DFT results

We ran r²SCAN+SOC on CB electrons in barium tin sulfide (BaSn₂S₃) in P2₁/m and found that its highest power factor over relaxation time (300 K) is 7.9 ×10¹⁰ W/(m K² s), its highest power factor over relaxation time (600 K) is 12 ×10¹⁰ W/(m K² s) and its highest power factor over relaxation time (900 K) is 15 ×10¹⁰ W/(m K² s).

We ran HSE06+SOC on CB electrons in BaMgF₄ (barium magnesium tetrafluoride) in Cmcm and found that its Seebeck coefficient at 900 K (doping 1e+18 per cm³) is -548 μV/K, its Seebeck coefficient at 900 K (doping 1e+19 per cm³) is -352 μV/K and its Seebeck coefficient at 900 K (doping 1e+20 per cm³) is -167 μV/K.

We ran r²SCAN+SOC on lutetium silver silicide (LuAgSi) in P6̄2m (remark: The undoped crystal's own electrons and holes change the coefficient by 10 μV/K or more up to 10²¹ per cm³ at 300 K, up to 10²¹ at 600 K and up to 10²¹ at 900 K, and the second set's often at heavier doping and lower temperature too. Those values, of which some even have their sign reversed, hang on the overlap, and on giving electrons and holes the same relaxation time. r2SCAN can close a real gap. HSE06 gives these bands no gap) and found that its undoped Seebeck coefficient (a, 300 K) is -5 μV/K, its undoped Seebeck coefficient (a, 600 K) is 5 μV/K, its undoped Seebeck coefficient (a, 900 K) is 18 μV/K, its undoped Seebeck coefficient (c, 300 K) is -18 μV/K, its undoped Seebeck coefficient (c, 600 K) is -22 μV/K and its undoped Seebeck coefficient (c, 900 K) is -17 μV/K.

When calcium nickel iridium oxide (Ca₇NiIr₂O₁₂) in R32 is calculated with r²SCAN+U, the mean phonon frequency is 301 cm-1, the Debye temperature of the mean phonon frequency is 578 K, the widest phonon gap is 25 cm-1, the zero point energy is 56.0 meV/atom and the isochoric specific heat at 298 K is 0.493 J/(g K).

We ran r²SCAN+rVV10 on ZnGa₂Te₂Se₂ in P1 (T = 600 K) and found that its lattice thermal conductivity is 3.2 W/(m K), its isotopically pure lattice thermal conductivity is 3.2 W/(m K), its lattice thermal conductivity in 100 nm grains is 2.0 W/(m K), its lattice thermal diffusivity is 2.1 mm²/s, its isochoric heat capacity is 1.52 MJ/(m³ K) and its heat capacity weighted anharmonic linewidth percent of frequency is 2.2.

We ran r2SCAN meta-GGA on V₄Al₂₃ intermetallic in P6₃/mmc and found that its rms displacement along one axis at 298 K (V) is 0.060 Å and its rms displacement along one axis at 298 K (Al) is 0.084 Å.

When RbMnF4·H2O in C2/c is calculated with r²SCAN+U and HSE06, the strongest infrared line is 3586 cm-1, the strongest infrared line's intensity is 1206 km/mol, the total infrared intensity is 4078 km/mol and the highest polar longitudinal frequency is 3621 cm-1.

We ran HSE06+SOC on electrons in Sr4SbNTe in Cmcm and found that its highest power factor over relaxation time (300 K) is 2.7 ×10¹⁰ W/(m K² s), its highest power factor over relaxation time (600 K) is 7.4 ×10¹⁰ W/(m K² s) and its highest power factor over relaxation time (900 K) is 13 ×10¹⁰ W/(m K² s).